Computed values

With PET-MAD-S 1.6 (machine-learned potential), we obtain for Ag2LuGaSe4 [I-4] a VRH shear modulus G of 10.56 GPa, an E_Hill of 29.59 GPa, an elastic stiffness c11 of 57.64 GPa, an elastic stiffness c12 of 44.64 GPa, an elastic stiffness c13 of 45.99 GPa and an elastic stiffness c33 of 62.55 GPa.

In the lab, W (Im-3m) shows a Young's modulus of 410 GPa (wire) and a Poisson's ratio of 0.2799 (298 K, quasi-isotropic). In the lab, W (bcc, Im-3m) shows a shear modulus of 160.6 GPa. Calculations on tungsten [Pm-3n] with PBEsol yield a VRH shear modulus G of 145.2 GPa, an E_Hill of 378.6 GPa, an elastic stiffness c11 of 639.0 GPa, an elastic stiffness c12 of 162.2 GPa, an elastic stiffness c44 of 103.0 GPa and a VRH Poisson's ratio of 0.303.